| compound | space group | theory | remark | result |
|---|---|---|---|---|
| ordered Mo0.25W0.75Te2 | P-6m2 | r2SCAN+rVV10 | - | formation energy -0.11 eV/atom |
| ZnMn3Te4 | R3m | SevenNet-0 (machine-learned potential) | not the ground state | shear modulus (Hill average) 8.80 GPa; Young's modulus (Hill average) 24.56 GPa; elastic constant C11 58.49 GPa; elastic constant C12 34.42 GPa; elastic constant C13 29.90 GPa; elastic constant C33 51.45 GPa |